Calculated properties

Formula, System, Functional, Remark, Result
the reaction CH2N* → HCN* + H* on Si-terminated IrSi(011) (axes b < a < c), -, r2SCAN+rVV10//rev-vdW-DF2, the same calculation in rev-vdW-DF2 missed its lab check, activation barrier relative to the adsorbed reactant 1.12 eV
the reaction Al(CH2CHCH2)(CH3)2* → Al(CH3)2* + CH2CHCH2* on Al/Co-terminated CoAl(110), -, rev-vdW-DF2, "this method missed its lab check; a bond is so stretched that an adsorbate may be little more than its pieces; only an estimate, as no saddle converged", activation barrier relative to the adsorbed reactant 0.07 eV
"surface reaction HCN_ads → CN_ads + H_ads on NiAl(110), Al/Ni termination", -, RPBE//rev-vdW-DF2, -, activation barrier relative to the adsorbed reactant 1.08 eV; TS energy vs. gas-phase reactant 0.67 eV
Rh(CH₂CHCH₂)(CO)₂* decomposition to Rh(CH₂CHCH₂)(CO)* + CO* on an Si-terminated MnP-type RhSi(011) slab with axes labelled so that b < a < c, -, r2SCAN+rVV10//rev-vdW-DF2, the same calculation in rev-vdW-DF2 missed its lab check, activation barrier relative to the adsorbed reactant 0.57 eV; TS energy vs. gas-phase reactant -2.58 eV
the reaction CF2CO* → CF2* + CO* on Ir(211), -, RPBE//rev-vdW-DF2, the top lies below the separated reactants or products, activation barrier relative to the adsorbed reactant -0.42 eV; TS energy vs. gas-phase reactant -2.54 eV
cyclo[CH(O)CHCHCHCH]* → C5H5* + O* on the Mo(321) surface, -, RPBE//rev-vdW-DF2, -, activation barrier relative to the adsorbed reactant 0.25 eV
reaction Al(N(CH3)2)I2* → Al(N(CH3)2)I* + I* on Al-terminated θ-CuAl2(001), -, rev-vdW-DF2, this method missed its lab check, activation barrier relative to the adsorbed reactant 0.10 eV; TS energy vs. gas-phase reactant -2.31 eV
*COOH → *CO + *OH on the Si-terminated (110) facet of Mo₅Si₃, -, RPBE//rev-vdW-DF2, -, activation barrier relative to the adsorbed reactant 0.44 eV
reaction Ni(acac)* → Ni(CH3C(O)CHC(CH2)O)* + H* on Ni(111), acac: acetylacetonate, RPBE//rev-vdW-DF2, -, activation barrier relative to the adsorbed reactant 1.32 eV
the reaction cyclo[CH2CH2CH2CH2CH2CH]* → cyclo[CH2CH2CH2CH2CHCH]* + H* on Si-terminated tetragonal MoSi2(112), -, RPBE//rev-vdW-DF2, -, activation barrier relative to the adsorbed reactant 1.89 eV
COOH* dissociation to CO₂* + H* at the (101̄1) surface of ruthenium, -, optB88-vdW//rev-vdW-DF2, the same calculation in rev-vdW-DF2 missed its lab check, activation barrier relative to the adsorbed reactant 0.83 eV
cyclo[CH₂CH₂CH₂CH₂CH₂]* → cyclo[CH₂CH₂CH₂CH₂CH]* + H* on Co(0001), -, rev-vdW-DF2, this method missed its lab check, activation barrier relative to the adsorbed reactant 0.83 eV; TS energy vs. gas-phase reactant 0.32 eV